Calculated properties

compound, case, theory, remark, mean length of the bonds involved in the stretch [Å]
otherwise H-covered Si(001)-2×1, "band of the Si-Cl stretch of Cl bonded to Si (one mode per cell) at the reacting site after the step SiH2Cl2(g) → SiH2Cl* + Cl* (at neighbouring atoms of two dimers in one row (bare Ge and bare Ge)), 2.4 nm² cell", PBEsol, the product may have lower forms, 2.057
"SiO₂ (amorphous, surface OSiMe3: 2.1 nm⁻², surface OH: 2.1 nm⁻²)", "band of the antisymmetric Si-O stretch of O bonded to two Si (the 2nd highest in wavenumber of 3 such; one mode per cell), cell area 1.5 nm²", PBEsol, "one small patch, and a learned potential made the glass", 1.631
amorphous Si₃N₄ with 4.3 NH₂/nm² and 4.3 NH/nm², "band of the antisymmetric N-H stretch of NH2 bonded to Si (the higher in wavenumber of 2 such; one mode per cell), cell area 1.2 nm²", PBEsol, "one small patch, and a learned potential made the glass", 1.022